First-principles data

When AgAlSiTe₄ (I4̄, tetragonal) is calculated with r2SCAN with the gap of HSE06, with independent particles, the largest principal refractive index at 532 nm is 3.49.
When CuTaO3 (C2/m) is calculated with r2SCAN with the gap of HSE06, with independent particles, the largest principal refractive index at 532 nm is 2.38.